DFT results

According to r²SCAN+U, KMoF6 (space group Immm) has a me* (DOS) of 14 m₀, an effective density of states in the conduction band at 300 K of 1.3e+21 cm^-3, an energy separation to the next conduction band of the same spin of 0.00 eV, an energy of the opposite-spin conduction band minimum above the CBM of 0.53 eV, a hole DOS effective mass of 15 m₀ and an effective density of states in the valence band at 300 K of 1.4e+21 cm^-3.